Computed values

decomposition of surface-bound CH$_{3}$NCH to surface-bound CH$_{3}$NC and hydrogen adatom on Mo(111) by rev-vdW-DF2 (remark: this method missed its lab check) → activation barrier from the adsorbed reactant 0.32 eV
the reaction C2H4* → CH2CH* + H* on Si-terminated hexagonal MoSi2(10-11) by r²SCAN+rVV10//rev-vdW-DF2 (remark: the same calculation in rev-vdW-DF2 missed its lab check) → activation barrier from the adsorbed reactant 0.83 eV, energy of the transition state relative to the gas-phase reactant -0.86 eV
reaction TaCp(CO)2* → Ta(CO)2* + (Cp)* on Si-terminated TaSi2(10-12) by rev-vdW-DF2 (remark: this method missed its lab check; the surface itself rearranges; DFT didn't follow the whole path) → activation barrier from the adsorbed reactant 2.31 eV
SiO* → O* + Si* on Ru(10$\bar{1}$1) by RPBE//rev-vdW-DF2 → activation barrier from the adsorbed reactant 0.43 eV, energy of the transition state relative to the gas-phase reactant -2.34 eV
elementary step RhCl(CO)* → RhCl* + CO* on Rh(111) at an Cl precoverage of 3.0 nm⁻², in-plane cell area 1.01 nm² by rev-vdW-DF2 (remark: this method missed its lab check on clean surfaces' barriers; the saddle has no imaginary mode on a rigid slab) → activation barrier from the adsorbed reactant 0.72 eV, reverse activation barrier from the separately adsorbed products 0.19 eV, energy of the transition state less that on the clean surface, both relative to the gas 0.24 eV
the reaction Rh(acac)2* → Rh(CH3C(O)CHC(CH2)O)(acac)* + H* on Si-terminated MnP-type RhSi(011) (axes b < a < c), acac: acetylacetonate by r²SCAN+rVV10//rev-vdW-DF2 (remark: the same calculation in rev-vdW-DF2 missed its lab check) → activation barrier from the adsorbed reactant 0.74 eV
transfer of one hydrogen atom from SiH$_{2}$I$_{2}$* to the surface, leaving SiHI$_{2}$*, on Ni/Si-terminated NiSi(111) with Si preadsorbed at an areal density of 2.6 nm⁻², in-plane cell area 1.16 nm² by rev-vdW-DF2 (remark: this method missed its lab check on clean surfaces' barriers; DFT didn't follow the whole path) → activation barrier from the adsorbed reactant 0.34 eV, reverse activation barrier from the separately adsorbed products 1.07 eV, energy of the transition state relative to the gas-phase reactant -0.27 eV
dissociation step Zn(C5H7O2)* → Zn* + C5H7O2* (C5H7O2 = acetylacetonate) on Ir(111), acac: acetylacetonate by r²SCAN+rVV10//rev-vdW-DF2 (remark: the same calculation in rev-vdW-DF2 missed its lab check) → activation barrier from the adsorbed reactant 0.76 eV